Calculated properties

Calculations on ZnSnO3 (space group Cm) with SevenNet-l3i5 (machine-learned potential) yield an energy of formation of -1.37 eV per atom.

Calculations on the indium aluminum oxide In$_3$AlO$_6$ (space group R3) with SevenNet-l3i5 (machine-learned potential) yield an energy of formation of -1.88 eV per atom.

With r2SCAN+rVV10, we obtain for Pb3TeO6 (space group Cmcm) an energy of formation of -1.12 eV per atom.

With PBE+D3, we obtain for the silver bismuth chloride AgBiCl$_4$ (space group C2/m) (remark: doubtful: it includes the strain energy of another functional's geometry) an energy of formation of -0.87 eV per atom.